Simulation summary

Within LDA, a 5-layer stack of MoS2 in AbA BcB CbC BcB CbC stacking (stacking written from the bottom layer up, anion sites capitalized) (remark: not checked against measurements) is found to have an atom-averaged electrostatic potential of layer 2 minus that of layer 1 (counting from the bottom) of -68.6 mV, an atom-averaged electrostatic potential of layer 3 minus that of layer 2 (counting from the bottom) of -2.6 mV, an atom-averaged electrostatic potential of layer 4 minus that of layer 3 (counting from the bottom) of 0.0 mV and an atom-averaged electrostatic potential of layer 5 minus that of layer 4 (counting from the bottom) of -12.9 mV.
Within LDA, a 5-layer stack of BN in Ab Bc Ab Ca Ac stacking (stacking written from the bottom layer up, anion sites capitalized) (remark: not checked against measurements) is found to have an atom-averaged electrostatic potential of layer 2 minus that of layer 1 (counting from the bottom) of 157.6 mV, an atom-averaged electrostatic potential of layer 3 minus that of layer 2 (counting from the bottom) of -141.6 mV, an atom-averaged electrostatic potential of layer 4 minus that of layer 3 (counting from the bottom) of -145.5 mV and an atom-averaged electrostatic potential of layer 5 minus that of layer 4 (counting from the bottom) of -19.6 mV.
Within rev-vdW-DF2, a 4-layer stack of WSi2N4 in AbBcBbA BcCaCcB AbBcBbA BcCaCcB stacking (stacking written from the bottom layer up, anion sites capitalized) (remark: not checked against measurements) is found to have an atom-averaged electrostatic potential of layer 2 minus that of layer 1 (counting from the bottom) of 137.2 mV, an atom-averaged electrostatic potential of layer 3 minus that of layer 2 (counting from the bottom) of -133.0 mV and an atom-averaged electrostatic potential of layer 4 minus that of layer 3 (counting from the bottom) of 132.3 mV.
Within r2SCAN+rVV10, a 5-layer stack of WSe2 in AbA BcB CaC BcB AbA stacking (stacking written from the bottom layer up, anion sites capitalized) (remark: not checked against measurements) is found to have an atom-averaged electrostatic potential of layer 2 minus that of layer 1 (counting from the bottom) of -40.0 mV, a sheet density of electrons donated by layer 1 to layer 2 above of 1.34 ×10¹² cm⁻², an atom-averaged electrostatic potential of layer 3 minus that of layer 2 (counting from the bottom) of -47.2 mV, a sheet density of electrons donated by layer 2 to layer 3 above of 1.46 ×10¹² cm⁻², an atom-averaged electrostatic potential of layer 4 minus that of layer 3 (counting from the bottom) of 47.2 mV and a sheet density of electrons donated by layer 3 to layer 4 above of -1.45 ×10¹² cm⁻².